Formula; Space group; Case; Method; Remark; Result; lab value
rhombohedral Sc2GeTe; No. 166; -; G₀W₀@r²SCAN; -; "hot-electron lifetime at 2 eV (G0W0) 11.2 fs; electron inelastic mean free path λ at 2 eV in the G0W0 approximation 2.7 nm; electron inelastic mean free path λ at 5 eV in the G0W0 approximation 0.8 nm; quasihole lifetime at 2 eV from one-shot GW 6.5 fs; hole λ_inel (2 eV, G₀W₀) 2.2 nm"; -
tetragonal Cu2BeSiTe4; No. 121; -; AMSET without the carriers' screening of phonons (r²SCAN's bands fitted to HSE06's, with spin-orbit coupling); -; "μp at 600 K from AMSET 219 cm²/(V s); maximum p-type power factor at 600 K from AMSET 31.9 μW/(cm K²); Seebeck coefficient calculated with AMSET at 600 K and a hole concentration of 10¹⁹ cm⁻³ 311 μV/K; peak p-type ZT at 600 K with an assumed lattice thermal conductivity 0.93; hole mobility μh at 600 K along the second-highest-mobility axis (AMSET) 224 cm²/(V s); Fröhlich scattering rate for holes in the pristine material at 600 K 16.8 per ps"; -
orthorhombic Sr2Pd2Ge; No. 43; -; r2SCAN; -; formation enthalpy -0.76 eV per atom; -
hexagonal TmTaB4; No. 191; (10-13) surface; r2SCAN; -; E_vac − EF 3.80 eV; -
Zr3In2Al; P4/mmm; -; r2SCAN; -; net spin moment 0.00 Bohr magnetons per atom; -
chalcopyrite ZnSiAs2; I-42d; -; r²SCAN, at 300 K with vibrations; -; mean atomic volume at T = 300 K (r²SCAN, lattice vibrations included) 21.63 Å³ per atom; -
iota-phase Ce7O12; -; -; r²SCAN+rVV10; -; formation enthalpy -3.78 eV per atom; -
monoclinic Mg3Nb2O8; No. 12; (111) surface; r2SCAN; -; specific surface energy 1.04 J m-2; -
monoclinic Sr7Mo4O19; No. 12; -; HSE06; -; calculated band gap Eg 3.55 eV; -
orthorhombic CaAu4Ge2; No. 65; -; r2SCAN; -; "ρ_calc 11.70 g/cc; energy relative to competing phases 41 meV per atom; cohesive energy 3.70 eV per atom; D(EF) 0.35 per eV per atom"; -
orthorhombic Cr3Ir7; No. 38; -; r2SCAN; -; "rigidity modulus 171 GPa; Young's modulus 425 GPa"; -
arsenopyrite-type RuSbTe; -; -; HSE06; -; calculated band gap Eg 1.09 eV; band gap 0.5 eV
orthorhombic Ca3Al2Si2; No. 71; -; r2SCAN; -; "rigidity modulus 39 GPa; Young's modulus 93 GPa"; -
triclinic AgTe5; No. 2; spin-paired calculation; r²SCAN+rVV10; -; calculated band gap Eg 0.00 eV; -
tetragonal CeCd(PO4)2; No. 119; -; r²SCAN+rVV10; -; formation enthalpy -2.69 eV per atom; -
monoclinic RbAgPS3; No. 12; -; HSE06; -; "a-axis lattice thermal conductivity at 300 K (BTE, HSE06) 0.28 W/(m·K); κL along b at 300 K (BTE, HSE06) 0.31 W/(m·K); HSE06 lattice thermal conductivity κ_lat in the c direction at 300 K from the phonon Boltzmann equation 0.77 W/(m·K); phonon mean-free-path at a normalised accumulated thermal conductivity of 0.5 at 300 K (Peierls–Boltzmann equation, HSE06) 2.6 nm; average isotopically pure lattice thermal conductivity at 300 K (BTE, HSE06) 0.43 W/(m·K); 4ph share of the total scattering rate of heat-carrying phonons at 300 K (HSE06 phonon BTE) 28.9 %"; -
CaGd4ON4; I4/m; temperature: 300; HSE06; without scattering by spins; "HSE06 BTE lattice thermal conductivity κL in the best-conducting direction at 300 K 7.77 W/(m·K); average isotopically pure lattice thermal conductivity at 300 K (BTE, HSE06) 7.38 W/(m·K); a-axis lattice thermal conductivity at 300 K (BTE, HSE06) 7.10 W/(m·K); κL along b at 300 K (BTE, HSE06) 7.10 W/(m·K); HSE06 lattice thermal conductivity κ_lat in the c direction at 300 K from the phonon Boltzmann equation 7.77 W/(m·K)"; -
calcite-type VBO3; -; -; HSE06; -; calculated direct gap Eg^dir 2.90 eV; -
monoclinic AsTe2Se6; No. 12; -; PBEsol; -; "Allen–Dynes logarithmic average frequency 8.1 meV; London penetration depth λL in the clean limit 85 nm; ξ0 (clean limit) 350 nm; superconducting gap variation over the Fermi surface 71 %; electron–phonon coupling constant times mean square phonon energy 80 meV²"; -
monoclinic Sc6TeSe2; No. 14; (10-4) surface; r2SCAN; -; specific surface energy 0.78 J m-2; -
monoclinic Sn(SeO4)2; No. 15; -; r²SCAN+rVV10; -; net spin moment 0.00 Bohr magnetons per atom; -
CaTe3O8; C2/c; -; G0W0 with the Bethe-Salpeter equation (from r²SCAN); estimated for the indirect exciton, with the direct one at 3.86 eV; calculated G0W0+BSE optical gap 3.78 eV; -
tetragonal Cd11In; No. 141; (112) surface; r2SCAN; -; specific surface energy 0.52 J m-2; -
monoclinic CaTiGeO5; No. 15; -; HSE06; -; "calculated direct gap Eg^dir 4.60 eV; ρ_calc 4.12 g/cc; energy relative to competing phases -21 meV per atom"; -